{"formula": "Si(100)(2×1)-F, one F atop each dimer atom", "case": "etch step (*Si)2SiF2 → the surface without it + SiF2(g) (SiF2 leaving; once the site has reacted with 1 F2), 1.18 nm² cell", "xc": "transition-state theory on r2SCAN+rVV10", "remark": "this method missed its lab check on barriers; the products lie above the transition state; the saddle may be that of another motion", "log10 of the rate constant of crossing the barrier in s⁻¹ (25 °C)": -34.3, "log10 of the rate constant of crossing the barrier in s⁻¹ (250 °C)": -13.0, "log10 of the rate constant of crossing the barrier in s⁻¹ (600 °C)": -1.6}
{"formula": "clean Si(001)-2×1", "case": "reaction SbH3(g) → SbH2* + H* (dissociative adsorption) at the two atoms of one dimer (bare Ge and bare Ge), 2.36 nm² cell", "xc": "transition-state theory on HSE06-D3(BJ)//r2SCAN+rVV10", "remark": "r2SCAN+rVV10 missed its lab check on barriers; a barrierless path may exist", "log10 of the rate constant of crossing the barrier in s⁻¹ (from the adsorbed state, 1000 °C)": 9.8}